First-principles data

With HISS, we obtain for a Si dangling bond (backed by three O) near the interface of SiO2 on Si(001) (model 2) (2.6 Å into the amorphous SiO2 from interface 1, total charge 0, reaction: Si-H + H′2 → Si-H′ + HH′) (remark: one path at one site in one model; the same calculation in HSE06 missed its lab check) a forward reaction barrier of 2.91 eV, an Ea,rev of 2.87 eV and a ΔE_rxn of 0.04 eV. With r2SCAN, we obtain for vacant O site near the boundary between non-crystalline Al2O3 and non-crystalline InGaZnO4 (5.1 Å into the amorphous Al2O3 from interface 1, total charge +2, reaction: H in the O vacancy + H on a nearby anion → the vacancy + H2) (remark: one path at one site in one model; not checked against measurements) a forward reaction barrier of 1.71 eV, an Ea,rev of 0.45 eV and a ΔE_rxn of 1.26 eV. With HISS, we obtain for a Si dangling bond (Si₂O back-bonds) near the interface of SiO2 with Si0.75Ge0.25(001) strained to the Si lattice (0.7 Å into the Si0.75Ge0.25 from interface 2, total charge -1, reaction: Si-H → H in one of that atom's back bonds) (remark: one path at one site in one model; a carrier stays in the bands, so the reacting atoms have another charge; the same calculation in HSE06 missed its lab check) a forward reaction barrier of 2.16 eV, an Ea,rev of 0.10 eV and a ΔE_rxn of 2.06 eV. Calculations on a near-interface Si dangling bond with three C neighbours at nitrided SiO2 on the (0001) and (000-1) faces of 4H-SiC (0.7 Å into the 4H-SiC from interface 1, the Si face, (0001), of 4H-SiC against nitrided SiO2, total charge +1, reaction: Si-H + H in a bond of the channel → bare Si + H2) with HISS (remark: one path at one site in one model; the bonds that change differ from those named; the same calculation in HSE06 missed its lab check) yield a forward reaction barrier of 0.74 eV, an Ea,rev of 1.18 eV and a ΔE_rxn of -0.43 eV. With RPBE, we obtain for regular Ga-O bond near the a-Al2O3/a-InGaZn4O7 interface (0.3 Å into the amorphous InGaZn4O7 from interface 1, total charge 0, reaction: Ga-O + H2 → Ga-H + H-O) (remark: one path at one site in one model; an end point may not be fully relaxed; not checked against measurements) a forward reaction barrier of 0.81 eV.